{"formula": "interstitial H near the interface of SiO2 on relaxed Si0.25Ge0.75(001)", "case": "0.4 Å into the Si0.25Ge0.75 from interface 1, bonded to 2 Si at charge +1, bonded to 1 Si at charge -1", "xc": "hybrid DFT (HSE06)", "remark": "one site in one model; a metastable level; this method missed its lab check; includes rebonding", "vertical level above valence band of Si0.25Ge0.75 (charge 0 to +1) [eV]": -0.23, "relaxation energy after the vertical transition (charge 0 to +1) [eV]": 0.96, "mass-weighted displacement ΔQ between the charge states (+1/0) [amu^½ Å]": 4.4}